Calculated properties

We ran PBEsol on HSE06 geometries on the indium-vacancy pair (In_Ga–Va_Ga) in wurtzite gallium nitride (P6₃mc) (charge -2, spin 1/2, about Cs symmetry, nucleus: Ga with 4 N at 1.85 to 1.99 Å, 3.84 Å from the atom with the most spin, mean of 2 alike) (remark: the isotropic part lacks core polarization) and found that its isotropic ⁶⁹Ga hyperfine coupling a is -20.3 MHz and its axial ⁶⁹Ga hyperfine coupling b (A∥ = a + 2b) is 0.44 MHz.
We ran r2SCAN on HSE06 geometries on the sulfur-zinc pair (S_O–Zn_Ga) in monoclinic gallium oxide (charge 0, spin 1/2, on the Ga site with 4 O at a mean 1.84 Å and the O site with 3 Ga at a mean 1.91 Å, about Cs symmetry, nucleus: Ga with 4 O at 1.83 to 1.88 Å, 3.21 Å from the atom with the most spin, mean of 2 alike) (remark: this charge is never the stable one; the isotropic part lacks core polarization; in a test radical the isotropic part was over 25% off the all-electron value) and found that its isotropic ⁶⁹Ga hyperfine coupling a is -13.9 MHz and its axial ⁶⁹Ga hyperfine coupling b (A∥ = a + 2b) is 0.29 MHz.
We ran DD-PBE0 on HSE06 geometries on the vacancy-hydrogen pair (Va_P–Hᵢ) in zincblende gallium phosphide (charge +1, spin 1/2, about Cs symmetry, nucleus: Ga with 4 P at 2.36 to 2.38 Å, 3.87 Å from the atom with the most spin, mean of 2 alike) (remark: this charge is never the stable one; the isotropic part lacks core polarization) and found that its isotropic ⁶⁹Ga hyperfine coupling a is 69.9 MHz and its axial ⁶⁹Ga hyperfine coupling b (A∥ = a + 2b) is 3.30 MHz.
We ran HSE06 on As on Ga's site next to interstitial H in zinc-blende GaAs (F-43m) (charge 0, spin 1/2, about C3v symmetry, nucleus: Ga with 4 As at 2.44 to 2.46 Å and 1 H at 2.62 Å, 2.46 Å from the atom with the most spin, mean of 3 alike) (remark: this charge is never the stable one; the isotropic part lacks core polarization) and found that its isotropic ⁶⁹Ga hyperfine coupling a is -25.6 MHz and its axial ⁶⁹Ga hyperfine coupling b (A∥ = a + 2b) is -0.47 MHz.